1. Sc2InAlGaN5 [Imm2]: SevenNet-0 (machine-learned potential) maximum phonon frequency at Γ (simulation cell) 602.8 cm^-1